{"formula": "UNTe", "sg": "P4/nmm, no. 129", "xc": "DFT-r2SCAN", "volumetric mass density [g/cm^3]": 9.60, "E_compound − E_competing phases [meV per atom]": -54, "E_coh [eV atom⁻¹]": 5.62, "DOS at the Fermi level [per eV per atom]": 0.55, "experiment": "density 10.24 g/cm³ (PbFCl type, measured directly, not X-ray density, direct density measurement)"}
{"formula": "selenious anhydride", "sg": "Ama2, no. 40", "xc": "r2SCAN+rVV10", "volumetric mass density [g/cm^3]": 4.42, "E_compound − E_competing phases [meV per atom]": 7, "E_coh [eV atom⁻¹]": 3.55, "experiment": "SeO2 (selenolite, P42/mbc): density 4.162 g/cm³"}
{"formula": "SrFeIr3In2Ge4", "sg": "Cm, no. 8", "xc": "DFT-r2SCAN", "volumetric mass density [g/cm^3]": 9.89, "E_compound − E_competing phases [meV per atom]": 55, "E_coh [eV atom⁻¹]": 4.79}
{"formula": "Mg22SnTe24 (magnesium tin telluride)", "sg": "P1, no. 1", "xc": "r2SCAN+rVV10", "volumetric mass density [g/cm^3]": 3.90, "E_compound − E_competing phases [meV per atom]": 27, "E_coh [eV atom⁻¹]": 3.15}
{"formula": "TiAl2Si (titanium aluminum silicide)", "sg": "P4_2/mmc, no. 131", "xc": "DFT-r2SCAN", "volumetric mass density [g/cm^3]": 3.69, "E_compound − E_competing phases [meV per atom]": 34, "E_coh [eV atom⁻¹]": 4.54, "DOS at the Fermi level [per eV per atom]": 0.29}
{"formula": "Ti2Nb4Cd4Al2C3", "sg": "R-3m", "xc": "r2SCAN+rVV10", "volumetric mass density [g/cm^3]": 7.11, "E_compound − E_competing phases [meV per atom]": -7, "E_coh [eV atom⁻¹]": 5.38, "DOS at the Fermi level [per eV per atom]": 0.32}
{"formula": "intermetallic Ni2IrPt", "sg": "P4/mmm, no. 123", "xc": "DFT-r2SCAN", "volumetric mass density [g/cm^3]": 16.39, "E_compound − E_competing phases [meV per atom]": 36, "E_coh [eV atom⁻¹]": 5.57, "DOS at the Fermi level [per eV per atom]": 0.76}
{"formula": "melilite-type Ba2ZnGe2OS6", "xc": "DFT-r2SCAN", "volumetric mass density [g/cm^3]": 3.82, "E_compound − E_competing phases [meV per atom]": -19, "E_coh [eV atom⁻¹]": 4.29, "experiment": "density 3.74 g/cm³ (tetragonal, experimental, direct measurement)"}
{"formula": "Zr2Re7N14 (zirconium rhenium nitride)", "sg": "Ama2, no. 40", "xc": "DFT-r2SCAN", "volumetric mass density [g/cm^3]": 10.44, "E_compound − E_competing phases [meV per atom]": -9, "E_coh [eV atom⁻¹]": 6.20, "DOS at the Fermi level [per eV per atom]": 0.10}
{"formula": "intermetallic Th3Tl5", "sg": "Cmcm, no. 63", "xc": "r2SCAN+rVV10", "volumetric mass density [g/cm^3]": 12.73, "E_compound − E_competing phases [meV per atom]": -12, "E_coh [eV atom⁻¹]": 4.13, "DOS at the Fermi level [per eV per atom]": 0.52}
{"formula": "Na3O(N3)", "sg": "P4/mbm", "xc": "r2SCAN+rVV10", "volumetric mass density [g/cm^3]": 2.17, "E_compound − E_competing phases [meV per atom]": 42, "E_coh [eV atom⁻¹]": 3.60}
{"formula": "TlCO3", "sg": "Cmcm, no. 63", "xc": "DFT-r2SCAN", "volumetric mass density [g/cm^3]": 6.09, "E_coh [eV atom⁻¹]": 4.71, "DOS at the Fermi level [per eV per atom]": 0.245}
{"formula": "intermetallic Lu15Ga5Sn4", "sg": "Cmcm, no. 63", "xc": "DFT-r2SCAN", "volumetric mass density [g/cm^3]": 9.56, "E_compound − E_competing phases [meV per atom]": 0, "E_coh [eV atom⁻¹]": 4.49, "DOS at the Fermi level [per eV per atom]": 0.46}
{"formula": "Zr2Ta4C5", "sg": "C2/m", "xc": "DFT-r2SCAN", "volumetric mass density [g/cm^3]": 11.52, "E_compound − E_competing phases [meV per atom]": -9, "E_coh [eV atom⁻¹]": 8.24, "DOS at the Fermi level [per eV per atom]": 0.19}
{"formula": "Mo5As4 (molybdenum arsenide)", "sg": "I4/m, no. 87", "xc": "DFT-r2SCAN", "volumetric mass density [g/cm^3]": 8.49, "E_compound − E_competing phases [meV per atom]": -74, "E_coh [eV atom⁻¹]": 4.72, "DOS at the Fermi level [per eV per atom]": 0.41}
{"formula": "Li4ZnGe2Te3S4", "sg": "Cc, no. 9", "xc": "r2SCAN+rVV10", "volumetric mass density [g/cm^3]": 3.76, "E_compound − E_competing phases [meV per atom]": 29, "E_coh [eV atom⁻¹]": 3.41}
{"formula": "FrCsS (francium cesium sulfide)", "sg": "P4/nmm, no. 129", "xc": "rev-vdW-DF2", "volumetric mass density [g/cm^3]": 4.74, "E_compound − E_competing phases [meV per atom]": 15}
{"formula": "intermetallic La3RuPt2In3", "sg": "P-62m, no. 189", "xc": "DFT-r2SCAN", "volumetric mass density [g/cm^3]": 9.70, "E_compound − E_competing phases [meV per atom]": 15, "E_coh [eV atom⁻¹]": 4.95, "DOS at the Fermi level [per eV per atom]": 0.82}
{"formula": "Y15Al4N12 (yttrium aluminum nitride)", "sg": "P6_3/m, no. 176", "xc": "DFT-r2SCAN", "volumetric mass density [g/cm^3]": 5.21, "E_compound − E_competing phases [meV per atom]": 66, "E_coh [eV atom⁻¹]": 5.89, "DOS at the Fermi level [per eV per atom]": 0.17}
{"formula": "digallium trisulfide", "sg": "R-3m, no. 166", "xc": "rev-vdW-DF2", "volumetric mass density [g/cm^3]": 4.11, "E_compound − E_competing phases [meV per atom]": 121, "experiment": "Ga2S3 (monoclinic, Cc): density 3.7 g/cm³ (298 K)"}
{"formula": "Gd3GaO6 (gadolinium gallium oxide)", "sg": "Cmc2_1, no. 36", "xc": "DFT-r2SCAN", "volumetric mass density [g/cm^3]": 7.64, "E_compound − E_competing phases [meV per atom]": -9, "E_coh [eV atom⁻¹]": 6.54}
{"formula": "Li2PbGeS3", "sg": "R3m", "xc": "DFT-r2SCAN", "volumetric mass density [g/cm^3]": 4.61, "E_compound − E_competing phases [meV per atom]": 137, "E_coh [eV atom⁻¹]": 3.51}
{"formula": "NiPtO3 (nickel platinum oxide)", "sg": "P2_1/c, no. 14", "xc": "r2SCAN+U", "volumetric mass density [g/cm^3]": 9.78, "E_compound − E_competing phases [meV per atom]": 28}
{"formula": "Cs2TlBiS3", "sg": "Pnma", "xc": "r2SCAN+rVV10", "volumetric mass density [g/cm^3]": 5.00, "E_compound − E_competing phases [meV per atom]": 83, "E_coh [eV atom⁻¹]": 3.10}
{"formula": "AgSbTeO6", "sg": "P312, no. 149", "xc": "DFT-r2SCAN", "volumetric mass density [g/cm^3]": 6.06, "E_compound − E_competing phases [meV per atom]": -23, "E_coh [eV atom⁻¹]": 3.82}
{"formula": "rock-salt ThN", "sg": "Fm-3m", "xc": "DFT-r2SCAN", "volumetric mass density [g/cm^3]": 11.83, "E_coh [eV atom⁻¹]": 7.09, "DOS at the Fermi level [per eV per atom]": 0.51, "experiment": "density 11.9 g/cm³, cohesive energy 1426 kJ/mol (heats of formation)"}
{"formula": "Mg2Zn3TeS4", "sg": "P1, no. 1", "xc": "DFT-r2SCAN", "volumetric mass density [g/cm^3]": 3.70, "E_compound − E_competing phases [meV per atom]": 53, "E_coh [eV atom⁻¹]": 3.31}
{"formula": "ordered GeSe0.5S0.5", "sg": "P2_1/m, no. 11", "xc": "r2SCAN+rVV10", "volumetric mass density [g/cm^3]": 4.76, "E_compound − E_competing phases [meV per atom]": 30, "E_coh [eV atom⁻¹]": 3.72}
{"formula": "niobium(IV) telluride", "sg": "R-3c, no. 167", "xc": "rev-vdW-DF2", "volumetric mass density [g/cm^3]": 6.86, "E_compound − E_competing phases [meV per atom]": 44, "DOS at the Fermi level [per eV per atom]": 0.27, "experiment": "NbTe2 (hexagonal): density 7.6 g/cm³ (298 K)"}
{"formula": "Ag12Ir11SbS24", "sg": "P-3m1, no. 164", "xc": "r2SCANh", "volumetric mass density [g/cm^3]": 7.47, "E_compound − E_competing phases [meV per atom]": 30}
{"formula": "intermetallic Zr5In7Ga5Sn3", "sg": "Cccm, no. 66", "xc": "DFT-r2SCAN", "volumetric mass density [g/cm^3]": 7.90, "E_compound − E_competing phases [meV per atom]": 37, "E_coh [eV atom⁻¹]": 3.84, "DOS at the Fermi level [per eV per atom]": 0.20}
{"formula": "Al3BC", "sg": "P6_3/mmc, no. 194", "xc": "DFT-r2SCAN", "volumetric mass density [g/cm^3]": 2.85, "E_compound − E_competing phases [meV per atom]": 8, "E_coh [eV atom⁻¹]": 5.11}